r²SCAN predicts that a neutral titanium-site vacancy (V_Ti) (site 1 of 3) in Pt3Ti5 (Cmmm, #65) (32-atom host supercell, Pt-rich regime) has an energy of formation of 1.0 eV.